Crystal; Space group; Case; Method; Result
BaLaAl2Ge2; P-3m1; neutral Al-on-Ge antisite, 54-atom cell, from the pure elements; GGA-PBEsol; defect formation energy 0.8 eV
B1 W3 (010); Cmcm; 4.6-Å-thick slab; r²SCAN; density of states within about 0.2 eV of the Fermi energy 0.829 states/eV per atom
Fe6 Ga1; C2/m; -; GGA-PBEsol; "density of states within about 0.4 eV of the Fermi energy 0.947 states/eV per atom; spin polarization near the Fermi level 6.12 %; max. atomic spin moment ms 2.280 μB"
B11 TiAg; -; Cd(Ag) center, 1 in every 16 substituted; GGA-PBEsol; density of states within about 0.4 eV of the Fermi energy 0.596 states/eV per atom
H6 Ni1 Sr1; R-3m; -; RS-DDH; "calculated max. energy gap near EF 3.575 eV; calculated ε(lowest unoccupied) − ε(highest occupied) 3.575 eV"
Mg1 Mn2 O8; P-3m1; -; HSEsol; calculated minimum vertical band gap 2.856 eV
Zr3TiRh4; P4/mmm; Ta substituting for Zr (12-fold site), 1 in 12; HSE12s; density of states within about 0.4 eV of the Fermi energy 0.647 states/eV per atom
ordered Ga0.5Al0.5P0.5Sb0.5 (010); Cm; 6.1-Å-thick slab; HSE; surface energy per unit area 0.6 J/m²